When neutral V_La (site 3 of 3) in Y3La5Sb8 (space group R-3m, #166) (32-atom cell, from the pure elements) is calculated with PET-OMat-S (machine-learned potential), the formation energy is 4.9 eV.
When neutral Vac_V in VZrO4 (space group P2/c, #13) (24-atom cell, from the pure elements) is calculated with HSE06 (remark: doubtful: it includes the strain energy of another functional's geometry), the formation energy is 11.4 eV.
We ran PBEsol on a neutral Ge-on-Fe antisite (site 4 of 6) in MnFe14Ge (space group Cmmm) (32-atom cell, from the pure elements) and found that its formation energy is -0.6 eV.
We ran HSE06 on a neutral O interstitial in Ti6Ir7Al16 (space group Fm-3m) (29-atom cell, from the pure elements) (remark: doubtful: it includes the strain energy of another functional's geometry) and found that its formation energy is -4.5 eV.
We ran r2SCAN on a neutral Ga vacancy (site 3 of 3) in Mg2PdGa8 (space group P4/mmm) (33-atom cell, from the pure elements) and found that its formation energy is 0.4 eV.
When neutral W_Mo in ordered W0.5Mo0.5Al (space group P4mm, #99) (32-atom cell, from the pure elements) is calculated with MS0 (remark: doubtful: it includes the strain energy of another functional's geometry), the formation energy is 0.3 eV.
When neutral V_Co in Co2RhNb8Sb4 (space group I-42m, #121) (30-atom cell, from the pure elements) is calculated with SevenNet-0 (machine-learned potential), the formation energy is 1.5 eV.
When neutral Pd_i in In4Pd3Pt (space group R3, #146) (32-atom cell, from the pure elements) is calculated with AM05 (remark: doubtful: it includes the strain energy of another functional's geometry), the formation energy is 1.9 eV.
When neutral V_Sc (14-fold site) in ordered Sc4.5Al1.5N (space group P-3m1, #164) (28-atom cell, from the pure elements) is calculated with HSE06 (remark: doubtful: it includes the strain energy of another functional's geometry), the formation energy is 2.3 eV.
When neutral V_Ir in ordered Hf0.5Ti0.5IrCoZn (space group P-4m2, #115) (32-atom cell, from the pure elements) is calculated with r2SCAN+rVV10, the formation energy is 2.4 eV.
When a neutral Al vacancy (site 1 of 5) in In3Al5N6P2 (space group P3m1) (64-atom cell, from the pure elements) is calculated with PBEsol, the formation energy is 5.0 eV.
When neutral V_Ti in Ru3TiO8 (space group P2/m, #10) (48-atom cell, from the pure elements) is calculated with HSE06 (remark: doubtful: it includes the strain energy of another functional's geometry), the formation energy is 12.3 eV.
We ran MACE-MPA-0+D3(BJ) (machine-learned potential) on neutral Sn_Pt (next to 6 Se) in Pt2SnS2Se4 (space group Cm, #8) (36-atom cell, from the pure elements) and found that its formation energy is 0.1 eV.
We ran r2SCAN+D3(BJ)-ATM on a neutral Al vacancy (site 2 of 5) in GaAl5P2As4 (space group P3m1) (48-atom cell, from the pure elements) (remark: doubtful) and found that its formation energy is 4.3 eV.
When a neutral O vacancy (next to 6 Zn) in MgZn2O3 (space group P-3m1) (24-atom cell, from the pure elements) is calculated with r2SCAN, the formation energy is 4.8 eV.
When neutral V_Co in AgCoRu6 (space group P4/mmm, #123) (32-atom cell, from the pure elements) is calculated with optB88-vdW (remark: doubtful: it includes the strain energy of another functional's geometry), the formation energy is 2.8 eV.
When neutral vanadium on the aluminum site in 211 MAX phase AlV2C (32-atom cell, from the pure elements) is calculated with r2SCAN, the formation energy is 0.9 eV.
When neutral H_i in AlCuV (space group I4mm, #107) (27-atom cell, from the pure elements) is calculated with OFR2 (remark: doubtful: it includes the strain energy of another functional's geometry), the formation energy is 0.0 eV.
When neutral Ru_Sn in SnRu2Zr (space group P4/mmm, #123) (32-atom cell, from the pure elements) is calculated with PBEsol, the formation energy is 2.3 eV.
We ran PET-OMAD-S (machine-learned potential) on neutral V_Rh in RhRu5 (space group R32, #155) (24-atom cell, Ru-rich) and found that its formation energy is 2.9 eV.
We ran PBEsol on a neutral As interstitial in CsMg2Zn2As3 (space group Pmmm) (32-atom cell, from the pure elements) and found that its formation energy is 1.6 eV.
When neutral N_i in Sb8Te3 (space group C2/m, #12) (33-atom cell, Sb-rich) is calculated with r2SCAN+D4 (remark: doubtful: it includes the strain energy of another functional's geometry), the formation energy is 2.4 eV.
We ran r2SCAN on neutral Ga_Pt (4-fold site) in Ga4CuPt3Ca2 (space group P-4m2, #115) (30-atom cell, from the pure elements) and found that its formation energy is 1.0 eV.
We ran PBEsol on neutral V_Ag in a sheet of AgBrCl (36-atom cell, from the pure elements) and found that its formation energy is 1.4 eV.
When a neutral Al-on-Cu antisite in Ba2PdCuAl6 (space group R-3m) (40-atom cell, from the pure elements) is calculated with PBEsol (remark: doubtful), the formation energy is 0.3 eV.
We ran r2SCAN+rVV10 on neutral V_F in CuSrNaF6 (space group P312, #149) (27-atom cell, from the pure elements) and found that its formation energy is 2.6 eV.
When neutral V_Fe (site 2 of 2) in Fe2Mg (space group P63/mmc, #194) (36-atom cell, Mg-rich) is calculated with PET-OMat-S (machine-learned potential), the formation energy is 1.6 eV.
We ran PBEsol on a neutral P-on-Ga antisite (site 1 of 2) in famatinite-type InGa3P4 (space group I-42m) (32-atom cell, from the pure elements) and found that its formation energy is 2.5 eV.
We ran vdW-DF3-opt2 on neutral Ga_i in ordered Ga0.5Al2.5N2P (space group P3m1, #156) (36-atom cell, from the pure elements) (remark: doubtful: it includes the strain energy of another functional's geometry) and found that its formation energy is 3.5 eV.
When neutral V_Ti (site 1 of 3) in Co4MoTi5 (space group P4/mmm, #123) (40-atom cell, from the pure elements) is calculated with r2SCAN, the formation energy is 2.4 eV.
When neutral V_Sr (next to 6 Au, 3 Ga and 3 Mg) in Ga2Au4Mg2Sr3 (space group P-3m1, #164) (44-atom cell, from the pure elements) is calculated with PET-OMat-S (machine-learned potential), the formation energy is 2.0 eV.
We ran HSE06 on a neutral B vacancy in Sc2Co6B (space group Fm-3m) (36-atom cell, from the pure elements) (remark: doubtful: it includes the strain energy of another functional's geometry) and found that its formation energy is -10.4 eV.